{"compound": "monoclinic VOF3", "space_group": "P21/c", "system": "2D sheet, layer count 2", "method": "DFT (LDA)", "calculated direct gap Eg,dir [eV]": 3.366}
{"compound": "rhombohedral Ba2PdSe(11-20) surface", "space_group": "R-3m", "system": "thickness t = 6.8 Å", "method": "DFT-PBEsol", "calculated direct gap Eg,dir [eV]": 0.330}
{"compound": "rhombohedral KLi2AsBr6(11-20) surface", "space_group": "R-3", "system": "thickness t = 13.4 Å", "method": "DFT (r2SCAN)", "calculated direct gap Eg,dir [eV]": 2.981}
{"compound": "HfTeSe4", "space_group": "C2/m", "method": "LDA (VWN)", "calculated direct gap Eg,dir [eV]": 0.558}